Simulation summary

## ZrIrZn2 [Pmmn]
DFT (r2SCAN) results
average interband ε₂ between 800 and 2500 nm: 14

## Sc<sub>5</sub>Ru<sub>2</sub> [C2/c]
DFT (r2SCAN) results
average interband ε₂ between 800 and 2500 nm: 38

## MoCo<sub>3</sub>Al<sub>2</sub> [P4/mmm]
DFT (r2SCAN) results
average interband ε₂ between 800 and 2500 nm: 33

## Y<sub>2</sub>AgGe<sub>2</sub> [P4/mbm]
DFT (r2SCAN) results
average interband ε₂ between 800 and 2500 nm: 21

## GaCoLa2Sb [#123]
r²SCAN+rVV10 results
average interband ε₂ between 800 and 2500 nm: 18

## SrTaNbIr<sub>2</sub> [I-4m2]
DFT (r2SCAN) results
average interband ε₂ between 800 and 2500 nm: 27

## Hf<sub>5</sub>NbZn<sub>4</sub> [P4/mmm]
DFT (r2SCAN) results
average interband ε₂ between 800 and 2500 nm: 32

## Ni<sub>3</sub>Sn<sub>2</sub>Se<sub>2</sub> [R-3m]
DFT (r2SCAN) results
average interband ε₂ between 800 and 2500 nm: 27